Within r²SCAN+U, CoO6PtRu (P-31c, #163) is found to have a magnetic moment per atom of 0.05 μB per atom.